formula & symmetry & functional & remark & E$_{form}$ [eV atom⁻¹] & experiment \\
\hline
SiC & Ama2 & DFT-HSE06 & - & 0.82 & SiC (phase not stated): formation enthalpy -65.3 kJ/mol, or -0.338 eV/atom (298 K) \\
ordered Mg$_{0.2}$Hg$_{0.8}$Te & I$\bar{4}$m2 & BLYP+D3(BJ) & - & -0.24 & - \\
NiCu$_2$Al & I4/mmm & DFT (LDA) & - & -0.30 & - \\
NiC$_2$N$_2$S$_2$ & C2/m & rVV10 & - & 0.08 & formation enthalpy 22.8 kcal/mol (298 K) \\
SrLiBi & I41md & DFT-PBEsol & - & -0.76 & - \\
ErOF & P4/nmm & DFT-r2SCAN & - & -3.82 & - \\
ordered TaSb$_{0.25}$As$_{1.75}$ & P1 & DFT-r2SCAN & - & -0.48 & - \\
Y$_3$Ir$_2$Au & P4/mmm & DFT-PBEsol & - & -0.80 & - \\
CuHg$_2$GaSe$_4$ & I$\bar{4}$ & r2SCAN+rVV10 & doubtful: it includes the strain energy of another functional's geometry & -0.39 & - \\
Hf$_4$Al$_2$CF & P$\bar{3}$m1 & MS-PBEl & - & -0.73 & - \\
Zr$_4$Ti$_3$VAs$_4$ & C2/m & DFT-r2SCAN & - & -1.09 & - \\
SrMg3S4 & P4/mmm & revTPSS & doubtful: it includes the strain energy of another functional's geometry & -1.61 & - \\
Sc$_2$InAlN$_4$ & Cmmm & rev-vdW-DF2 & - & -1.27 & - \\
LuInB$_2$O$_6$ & R$\bar{3}$ & DFT (LDA) & doubtful: it includes the strain energy of another functional's geometry & -2.86 & - \\
Cd$_2$SnO$_4$ & Pbam & SevenNet-0 (machine-learned potential) & - & -1.37 & - \\
NaAlSnPbO$_6$ & R3 & DFT-HSE06 & - & -1.75 & - \\